Compound, Space group, Method, Result
tetragonal Zn2VO(PO4)2, "I4cm, No. 108", r2SCAN+U and HSE06, elastic stiffness constant C11 140 GPa; elastic stiffness constant C12 76.5 GPa; elastic stiffness constant C13 46.5 GPa; elastic stiffness constant C33 110 GPa; elastic stiffness constant C44 11.8 GPa; elastic stiffness constant C66 68.3 GPa
monoclinic Al2Se3, "Cc, No. 9", r2SCAN+rVV10 and r2SCAN, elastic stiffness constant C11 74.6 GPa; elastic stiffness constant C12 21.9 GPa; elastic stiffness constant C13 17.0 GPa; elastic stiffness constant C22 66.0 GPa; elastic stiffness constant C23 14.8 GPa; elastic stiffness constant C33 98.4 GPa
Zn3Al2Te6, R3, r2SCAN+rVV10 and r2SCAN, elastic stiffness constant C15 -0.3 GPa
MnSnRuO6, P42nm, PBEsol+U, elastic stiffness constant C11 265 GPa; elastic stiffness constant C12 195 GPa; elastic stiffness constant C13 151 GPa; elastic stiffness constant C33 456 GPa; elastic stiffness constant C44 108 GPa; elastic stiffness constant C66 208 GPa
trigonal YCuSe2, "P3m1, No. 156", r²SCAN, elastic stiffness constant C11 122 GPa; elastic stiffness constant C12 43.5 GPa; elastic stiffness constant C13 40.6 GPa; elastic stiffness constant C33 119 GPa; elastic stiffness constant C44 22.8 GPa; elastic stiffness constant C14 7.8 GPa
defect chalcopyrite HgAl2Se4, -, r²SCAN, elastic stiffness constant C11 55.8 GPa; elastic stiffness constant C12 25.0 GPa; elastic stiffness constant C13 32.2 GPa; elastic stiffness constant C33 56.4 GPa; elastic stiffness constant C44 30.2 GPa; elastic stiffness constant C66 27.0 GPa
SrGa2Te4, I422, r2SCAN+rVV10 and r2SCAN, elastic stiffness constant C11 42.9 GPa; elastic stiffness constant C12 21.6 GPa; elastic stiffness constant C13 16.6 GPa; elastic stiffness constant C33 75.4 GPa; elastic stiffness constant C44 20.7 GPa; elastic stiffness constant C66 19.5 GPa
monoclinic Cd2Si2As3P, "C2, No. 5", r²SCAN, elastic stiffness constant C11 117 GPa; elastic stiffness constant C12 56.2 GPa; elastic stiffness constant C13 38.4 GPa; elastic stiffness constant C22 111 GPa; elastic stiffness constant C23 53.3 GPa; elastic stiffness constant C33 125 GPa
MgV4O10, Amm2, r2SCAN+U and HSE06, elastic stiffness constant C44 4.1 GPa; elastic stiffness constant C55 16.2 GPa; elastic stiffness constant C66 58.4 GPa
monoclinic Cu2ZnSiTeSe3, "Cm, No. 8", r²SCAN, elastic stiffness constant C44 41.7 GPa; elastic stiffness constant C55 41.0 GPa; elastic stiffness constant C66 19.3 GPa; elastic stiffness constant C15 0.2 GPa; elastic stiffness constant C25 -0.7 GPa; elastic stiffness constant C35 0.3 GPa
tetragonal Zr2Ni2GaSb, "I-42d, No. 122", r²SCAN, elastic stiffness constant C11 257 GPa; elastic stiffness constant C12 77.5 GPa; elastic stiffness constant C13 76.4 GPa; elastic stiffness constant C33 252 GPa; elastic stiffness constant C44 76.5 GPa; elastic stiffness constant C66 77.2 GPa
LaAsS3, Pna21, r²SCAN, elastic stiffness constant C44 15.7 GPa; elastic stiffness constant C55 21.6 GPa; elastic stiffness constant C66 32.3 GPa
CuAu-I ordered InGaAs2, P-4m2, r2SCAN+rVV10 and r2SCAN, elastic stiffness constant C11 121 GPa; elastic stiffness constant C12 26.7 GPa; elastic stiffness constant C13 50.6 GPa; elastic stiffness constant C33 101 GPa; elastic stiffness constant C44 46.6 GPa; elastic stiffness constant C66 24.1 GPa
Zn4V2O9, P21, r²SCAN, elastic stiffness constant C44 37.9 GPa; elastic stiffness constant C55 38.4 GPa; elastic stiffness constant C66 30.5 GPa; elastic stiffness constant C15 12.5 GPa; elastic stiffness constant C25 10.8 GPa; elastic stiffness constant C35 4.3 GPa
wurtzite-stannite Cu2CdGeS4, "Pmn21, No. 31", r²SCAN, elastic stiffness constant C44 24.8 GPa; elastic stiffness constant C55 25.7 GPa; elastic stiffness constant C66 27.2 GPa
orthorhombic NaH2PO4·2H2O, "P212121, No. 19", r²SCAN, elastic stiffness constant C11 29.3 GPa; elastic stiffness constant C12 15.3 GPa; elastic stiffness constant C13 23.2 GPa; elastic stiffness constant C22 46.6 GPa; elastic stiffness constant C23 25.3 GPa; elastic stiffness constant C33 58.0 GPa